At the r²SCAN+rVV10 level, the etch step (*Si)SiF3 + HF(g) → *SiH + SiF4(g) (HF breaking the last Si-Si back bond; once the site has reacted with 2 F2) on (100)-oriented Si$_{0.5}$Ge$_{0.5}$ with a 2×1 surface whose dimer atoms each carry one F (1.22 nm² cell, at the silicon atom that initially has bonds of 1.56, 1.58 and 1.59 Å to fluorine and 2.34 Å to silicon and loses the 2.34 Å bond) (remark: its k-points omit Γ, so the gap may be too wide; one random arrangement of the alloy) shows a highest occupied level of the slab (before the step, relative to vacuum) of -7.15 eV and a lowest unoccupied level of the slab (before the step, relative to vacuum) of -5.51 eV.
According to r²SCAN+rVV10, a full inhibitor layer of aniline (bound by aniline + OH* → C6H6N* + H2O) on non-crystalline TiO$_{2}$ with 4.1 surface OH groups per square nanometer (1.46 nm² periodic slab, molecular surface concentration 2.7 nm⁻²) (remark: one patch of a glass that a learned potential made; the full layer is unfavourable at 200 °C and 100 Pa) has a highest occupied level of the slab (relative to vacuum) of -5.13 eV and a lowest unoccupied level of the slab (relative to vacuum) of -3.99 eV.
At the r²SCAN+rVV10 level, an inhibitor layer of butanethiol (bound by BuSH + OH* → C4H9S* + H2O) on non-crystalline HfO$_{2}$ with 6.7 surface OH groups per square nanometer (1.19 nm² periodic slab, molecular surface concentration 0.8 nm⁻²) (remark: one patch of a glass that a learned potential made) shows a highest occupied level of the slab (relative to vacuum) of -5.55 eV and a lowest unoccupied level of the slab (relative to vacuum) of -1.68 eV.
According to HSE06-D3(BJ)//r²SCAN+rVV10, GaN(0001) with three OH and one H$_{2}$O per four surface Ga atoms (supercell area of 1.05 nm²) (remark: the polar slab has an unscreened field; the slab has a lower form) has a highest occupied level of the slab (relative to vacuum) of -7.20 eV and a lowest unoccupied level of the slab (relative to vacuum) of -3.44 eV.
At the r²SCAN+rVV10 level, silicon (100) surface, initially bare with p(2×2) buckled dimers, with 8.5 × 10¹⁴ H atoms/cm² adsorbed (cell area 1.18 nm²) (remark: a rebuilt layer, which a real surface needn't reach; this method missed its lab check on level shifts) shows a highest occupied level of the slab (relative to vacuum) of -5.24 eV and a lowest unoccupied level of the slab (relative to vacuum) of -3.75 eV.
At the r²SCAN+rVV10 level, an inhibitor layer of pyrrole (bound by pyrrole + OH* → C4H4N* + H2O) on non-crystalline SiO$_{2}$ with 4.1 surface OH groups per square nanometer (1.45 nm² periodic slab, molecular surface concentration 0.7 nm⁻²) (remark: one patch of a glass that a learned potential made; the slab has a lower form; this layer may not form) shows a highest occupied level of the slab (relative to vacuum) of -6.21 eV and a lowest unoccupied level of the slab (relative to vacuum) of -2.11 eV.
At the r²SCAN+rVV10 level, the etch step XeF2(g) → 2 F (each on 1 Ge) + Xe (near the surface, with no covalent bond to it) (XeF2 breaking its Xe-F bond) on clean germanium (100) surface with buckled dimers in a p(2×2) arrangement (in-plane cell area of 1.28 nm²) (remark: its k-points omit Γ, so the gap may be too wide) shows a highest occupied level of the slab (before the step, relative to vacuum) of -4.99 eV and a lowest unoccupied level of the slab (before the step, relative to vacuum) of -4.57 eV.
At the r²SCAN+rVV10 level, an inhibitor layer of pyrrole (bound by pyrrole + OH* → C4H4N* + H2O) on amorphous Al2O3 with 7.2 OH per nm² (1.11 nm² cell, 0.9 molecules per nm²) (remark: one patch of a glass that a learned potential made; sensitive to the site; the slab has a lower form; this layer may not form) shows a highest occupied level of the slab (relative to vacuum) of -5.04 eV and a lowest unoccupied level of the slab (relative to vacuum) of -2.47 eV.
At the r²SCAN+rVV10 level, the etch step (*N)2(*NH)SiF + H2O(g) → (*N)2SiF(OH)···*NH2 (H2O adding across the Si-N back bond (to *NH); biaxially strained by +4%) on β-phase Si$_{3}$N$_{4}$ (0001) surface functionalized with NH$_{2}$ at 6.0 groups/nm² and NH at 6.0 groups/nm² (in-plane cell area of 1.62 nm²) shows a highest occupied level of the slab (before the step, relative to vacuum) of -4.52 eV, a lowest unoccupied level of the slab (before the step, relative to vacuum) of -0.54 eV and a change in the cell's outward dipole (at the transition state, from the surface before the step) of -0.06 e Å.
At the r²SCAN+rVV10 level, a neutral Ga atom on Al's site in clean AlN(0001)-(2×2) surface with Al adatoms (simulation cell of area 1.00 nm²) (remark: its k-points omit Γ, so the gap may be too wide) shows a highest occupied level of the slab (with Ga in the top atomic layer (a threefold site), relative to vacuum) of -4.50 eV, a lowest unoccupied level of the slab (with Ga in the top atomic layer (a threefold site), relative to vacuum) of -3.32 eV, a highest occupied level of the slab (with Ga in the third atomic layer, relative to vacuum) of -4.50 eV and a lowest unoccupied level of the slab (with Ga in the third atomic layer, relative to vacuum) of -3.02 eV.
At the r²SCAN+rVV10 level, the reaction SiH4(g) → SiH3* + H* (dissociative adsorption; SiH3 goes to the As atom and H to the Al atom) at two bonded surface atoms (bare Al and bare As) on pristine (110) facet of AlAs (simulation cell of area 1.36 nm²) (remark: its k-points omit Γ, so the gap may be too wide) shows a highest occupied level of the slab (before the step, relative to vacuum) of -5.81 eV and a lowest unoccupied level of the slab (before the step, relative to vacuum) of -3.96 eV.
At the r²SCAN+rVV10 level, a MoS$_{2}$ monolayer with an H adatom density of 5.7 nm⁻² (cell area 1.40 nm²) (remark: this coverage is unstable against its neighbours, or a lower structure was missed) shows a highest occupied level of the slab (relative to vacuum) of -4.26 eV and a lowest unoccupied level of the slab (relative to vacuum) of -4.07 eV.
At the r²SCAN+rVV10 level, a neutral C atom on Si's site in clean Si(001)-2×1, strained by +1.5% in its plane (2.44 nm² cell) (remark: its k-points omit Γ, so the gap may be too wide) shows a highest occupied level of the slab (with C in the top atomic layer, relative to vacuum) of -5.21 eV, a lowest unoccupied level of the slab (with C in the top atomic layer, relative to vacuum) of -4.79 eV, a highest occupied level of the slab (with C in the second atomic layer, relative to vacuum) of -5.21 eV and a lowest unoccupied level of the slab (with C in the second atomic layer, relative to vacuum) of -4.91 eV.
At the r²SCAN+rVV10 level, the reaction N-AlMe(OiPr)* + N → N-Al(OiPr)(CH2)* + NH (hydrogen abstraction by a radical; following N-H* + AlMe2(OiPr) → N-AlMe(OiPr)* + CH4; the grafted Al is bonded to one N and one NH2 of the surface) on AlN (10-10) facet with one Al–NH$_{2}$ bond per top Al and one N–H bond per top N (simulation cell of area 0.93 nm²) shows a highest occupied level of the slab (after the step, with any gaseous product gone, relative to vacuum) of -5.21 eV, a lowest unoccupied level of the slab (after the step, with any gaseous product gone, relative to vacuum) of -2.51 eV and a change in the cell's outward dipole (after the step, with any gaseous product gone, from the surface before the step) of 0.01 e Å.